When interstitial N in Rh (Fm-3m) is calculated with DFT-r2SCAN, the ΔV_rel, 216-site supercell is 9.1 Å3, the minimum interatomic distance between the defect atom and Rh is 2.00 Å and the net atomic charge of the N defect atom from Bader analysis is -0.91 e.
We ran HSE06 on r2SCAN geometries on an O atom (bonded to 3 In and 1 Ga at 1.90 to 2.36 Å) in InGaZnO4 (amorphous, quench rate = 270 K/ps) (no defects, quench #3) (remark: such values missed their lab check; a learned potential made the glass) and found that its nuclear quadrupole coupling constant C_Q of ¹⁷O is -2.92 MHz.
When atomic O adsorbed on N/Ti-terminated TiN(100) is calculated with RPBE//rev-vdW-DF2 (remark: the same calculation in rev-vdW-DF2 missed its lab check), the energy of formation from H2O(g) and H2(g) is -0.57 eV.
We ran PBE0-D3(BJ) on gaseous BCl2(dmae) (dmae: 2-dimethylaminoethoxo) and found that its magnitude of the dipole moment is 6.95 D, its HOMO level is -7.59 eV, its calculated E_gap (HOMO-LUMO) is 7.07 eV, its ZPE is 406.0 kJ mol⁻¹, its standard molar entropy S°_m(298 K) is 404 J/(mol K) and its strongest IR band position (harmonic) is 1166 cm^-1.
When an ordered monolayer of the alkyne C12H5F17 (R-C≡CH → RCC* + ½ H2, R = 1H,1H,2H,2H-perfluorodecyl) on bare Cu(111) (2.6 molecules per nm², 1 per cell) is calculated with BEEF-vdW on rev-vdW-DF2 geometries (remark: this kind of calculation missed its lab check; such changes were mostly too negative), the change in work function after coating (Δφ) is -0.04 eV.
When an O atom (bonded to 4 Zn; to 1 In and 3 Zn without the defect; 3.98 Å from the defect) at an O vacancy holding one H (charge +1; as H on metal; the missing O was bonded to 1 In and 2 Zn; nearest metals Zn at 2.0 Å, Zn at 2.2 Å, In at 2.5 Å, Zn at 3.0 Å and In at 3.1 Å) in amorphous oxide with a metal composition of In:Ga:Zn = 2:1:3 is calculated with LAK on r2SCAN geometries (remark: such values missed their lab check; a learned potential made the glass), the nuclear quadrupole coupling constant C_Q of ¹⁷O is 3.40 MHz.
When an ordinary bond between two C atoms close to where SiO2 meets the polar faces of 4H-SiC (interface model 4) (1.1 Å into the 4H-SiC from interface 1, the Si face, (0001), of 4H-SiC against SiO2, at a site bonded to 1 C + 3 Si) is calculated with DFT-HSE06 (remark: one site in one model; the defect moves or rebonds away from this site; this method missed its lab check), the effective U for charge state +1 is -1.96 eV and the effective U for charge state 0 is 5.24 eV.
When an O atom (bonded to 1 In and 2 Ga; to 2 In and 2 Ga without the defect; 2.79 Å from the defect) at an O vacancy holding two H (charge 0; as two H on metals; the missing O was bonded to 1 In, 1 Ga and 2 Zn; nearest metals Zn at 2.0 Å, Zn at 2.0 Å, Ga at 2.5 Å, In at 2.8 Å and Zn at 3.1 Å) in amorphous oxide with a metal composition of In:Ga:Zn = 2:1:2 is calculated with HSE06 on r2SCAN geometries (remark: such values missed their lab check; a learned potential made the glass; includes a lasting rearrangement of the glass), the nuclear quadrupole coupling constant C_Q of ¹⁷O is 5.10 MHz.
We ran PBEsol ΔSCF on r2SCAN geometries on P at the Al position in alpha-alumina (R-3c) (charge -4, atom: P with 2 O at 1.81 to 2.05 Å and 2 Al at 2.23 to 2.27 Å, part of the defect) (remark: such values missed their lab check, which had only other elements) and found that its ΔEB(P 2p) relative to P_Al (q = +2) is -10.33 eV.
When Zn11Y3 (Immm) (crystal structure from r²SCAN, cell edges a, b, c in order of increasing length) is calculated with r2SCAN + Boltzmann transport with a constant relaxation time (remark: this method missed its lab check on Hall coefficients for a constant mean free path; a component's sign depends on the scattering that is assumed), the ordinary Hall coefficient for B ∥ a and ωcτ ≪ 1 at 295 K (RH < 0 for electrons) is 1.36 ×10⁻¹⁰ m³/C, the ordinary low-field Hall coefficient RH for B ∥ b at 295 K (negative for electrons) is -0.243 ×10⁻¹⁰ m³/C, the 295 K low-field ordinary Hall coefficient (B along c, electrons negative, holes positive) is 1.82 ×10⁻¹⁰ m³/C and the directional mean of the ordinary Hall coefficient for ωcτ ≪ 1 at 295 K (RH < 0 for electrons) is 0.980 ×10⁻¹⁰ m³/C.
We ran a collision-limit estimate on ωB97M-V//PBE0-D3(BJ) on the gas-phase reaction [GaH2(vinyl)]2 → 2 GaH2(vinyl) (remark: not checked against measurements) and found that its upper-limit estimate of log10(k∞ / s⁻¹) at T = 200 °C is 10.1, its upper-limit estimate of log10(k∞ / s⁻¹) at T = 300 °C is 11.7 and its upper-limit estimate of log10(k∞ / s⁻¹) at T = 400 °C is 12.9.
We ran rev-vdW-DF2 on the reaction Ir(EtCp)(cod)* → Ir(cyclo[C(CHCH3)CHCHCHCH])(cod)* + H* on Si-terminated IrSi(011) (axes b < a < c) (cod: 1,5-cyclooctadiene) (remark: this method puts whole depositions too far uphill) and found that its reaction energy for separately adsorbed reactants and products is -1.13 eV.
When the reaction HF(g) → HF(surface, split or whole) on AlN(10-10), with one F on each top Al and one H on each top N, after adsorbing 8.6 HF per nm² (0.93 nm^2 surface supercell) is calculated with RPBE//r2SCAN+rVV10 (remark: not checked against measurements; a rebuilt layer, which a real surface needn't reach), the mean differential reaction energy over the range from zero to this coverage is -1.01 eV and the mean energy of reaction for raising the coverage from 6.5 per nm² to this value is -1.44 eV.
When interstitial Al in IrAl (Pm-3m) is calculated with PBEsol + dilute-defect thermodynamics (remark: not checked against measurements; a host atom left its site as it relaxed; may not be converged with the cell's size; defects are too plentiful for the dilute model), the effective energy of formation of the defect at low temperature, stoichiometric crystal is 8.99 eV.
When hexagonal wurtzite GaN with a cation-site Zn fraction of 8.33% and an anion-site O fraction of 8.33% (fully relaxed, one Ga44Zn4N44O4 SQS, uniform switching through the layered hexagonal (P6_3/mmc) structure) is calculated with r2SCAN+rVV10, the Ps = ΔP/2 along the c axis is 129.8 μC cm⁻², the mean anion–cation relative displacement is 1.277 Å and the path-averaged Z* per anion is -2.88 e.
When the second transition state in the aqueous cleavage of the Si-Si bond of Si(SiH3)(OH)2-SiH3 (a cluster model of silicon) by H2F3⁻ (3 further explicit waters, etchant at 1 mol/L, associative path; at this point: Si-Si breaks and 4 H transfers) is calculated with B3LYP-D4/C-PCM, the Si(central)–Si(leaving) bond length is 3.532 Å and the imaginary frequency magnitude is 42 cm^-1.
When the reaction H* + H* → H2(g) (recombinative desorption) at the two atoms of one dimer (Ge-H and Ge-H) on otherwise adsorbate-free Si0.5Ge0.5(001) 2×1 surface, epitaxially strained to Si (−2.0%) (periodic surface cell, 2.36 nm²) is calculated with r2SCAN+rVV10 (remark: this method missed its lab check on barriers; a higher saddle may lie on the way; one random arrangement of the alloy; other bonds change too; the surface rearranged as it relaxed), the activation energy Ea is 2.00 eV and the reverse reaction barrier relative to the adsorbed product state is 0.85 eV.
We ran transition-state theory on HSE06-D3(BJ)//r2SCAN+rVV10 on the reaction O-H* + Ru(EtCp)2 → O-Ru(EtCp)* + EtCpH (Ru(EtCp)2 = bis(ethylcyclopentadienyl)ruthenium) on amorphous HfO2 with 6.7 OH per nm² (1.19 nm² cell, gas at 10 Pa) (remark: r2SCAN+rVV10 missed its lab check on sticking probabilities; crowded by its periodic images; one patch of a glass that a learned potential made) and found that its log10 of the net turnover frequency in s⁻¹ at 150 °C, neglecting competing reactions is -16.0, its log10 of the net turnover frequency in s⁻¹ at 250 °C, neglecting competing reactions is -10.6, its log10 of the net turnover frequency in s⁻¹ at 350 °C, neglecting competing reactions is -8.0 and its log10 of the net turnover frequency in s⁻¹ at 450 °C, neglecting competing reactions is -7.1.
We ran DFT-HSE06 on Ru at the Zn position in ZnO (zinc oxide) (charge +1, spin 5/2, about C3v symmetry, nucleus: Zn with 4 O at 1.95 to 2.01 Å, 3.3 Å from the atom with the most spin, mean of 6 alike) and found that its zinc-67 nuclear quadrupole coupling constant (NQCC) is 10.5 MHz, its η_EFG is 0.48, its integrated spin magnetization in the atom's Voronoi volume is 0.008 electrons, its integrated p spin density inside the atomic PAW sphere is 0.001 electrons and its atomic d spin population ρd (PAW sphere) is 0.005 electrons.
We ran LAK on r2SCAN geometries on a Ga atom (neighbours O at 1.81, 1.83, 1.89 and 1.89 Å; nearest metal Ga at 2.99 Å; 4.85 Å from the defect) at an O vacancy holding one H (charge 0; as H on metal; the missing O was bonded to 2 Ga; nearest metals Ga at 1.6 Å, Ga at 1.9 Å, Ga at 2.6 Å, In at 3.2 Å and Ga at 3.5 Å) in amorphous indium gallium oxide with an atomic In:Ga ratio of 1:2 (remark: a learned potential made the glass; it may ionize in a larger cell; this form is never the stable one in HSE06) and found that its integrated s spin density within the atom's PAW sphere is 0.004 electrons, its p component of the local spin magnetization in the PAW sphere is 0.003 electrons and its nd↑ − nd↓ in the atom's PAW sphere is 0.001 electrons.
We ran DFT-PBEsol on an isolated Ni adatom on H-terminated Si(100)-(2×1) (one H per dimer atom) (remark: the same calculation in r2SCAN+rVV10 missed its lab check on barriers; the adatom is metastable, as it's lower once it enters or rearranges the surface; it lies within the top layers, so is no ordinary adatom) and found that its lowest hopping diffusion barrier is 1.435 eV and its Ed (hopping, second easiest direction) is 1.843 eV.
We ran harmonic transition-state theory on rev-vdW-DF2 on the elementary step cyclo[CH(O)CH2CH2CHCHCH]* + O* -> cyclo[CCHCH(O)CH2CH2CH]* + OH* on the Ru(0001) surface (remark: this method missed its lab check on barriers) and found that its log10 of the forward rate constant in site⁻¹ s⁻¹ at 200 °C and unit coverages is -3.1, its log10 of the forward rate constant in site⁻¹ s⁻¹ at 300 °C and unit coverages is -0.2, its log10 of the forward rate constant in site⁻¹ s⁻¹ at 400 °C and unit coverages is 1.8 and its log₁₀(k_−1/s⁻¹), reverse step, per site with θ = 1 for each reacting adsorbate, T = 300 °C is 5.8.
When the gas-phase dissociation Mo(CO)4(PH3) → Mo(CO)4 + PH3 is calculated with B2GP-PLYP-D3(BJ)//ωB97X-D3(BJ) (remark: not checked against measurements), the bond dissociation energy at 0 K is 1.52 eV.
When the aqueous cleavage of the Si-Si bond of Si(OH)3-SiH3 (a cluster model of silicon) by HF2⁻ (2 further explicit waters, etchant at 1 mol/L, associative path) is calculated with ωB97M-V/SMD//B3LYP-D4 (remark: this method missed its lab check), the reactant-complex free energy at 25 °C, referenced to the free reactants is 5.7 kJ mol⁻¹, the free energy of the Si–F bond-forming transition state TS1 relative to the isolated reactants at 25 °C is 46.3 kJ mol⁻¹, the free energy ΔG of the reaction intermediate referenced to infinitely separated reactants (adduct, 25 °C) is 25.4 kJ mol⁻¹, the G_TS2 − ΣG(isolated reactants) at 25 °C (cleavage of the Si–Si bond and transfer of H) is 49.3 kJ mol⁻¹ and the ΔG(separated reactants → product complex) at 25 °C is -113.5 kJ mol⁻¹.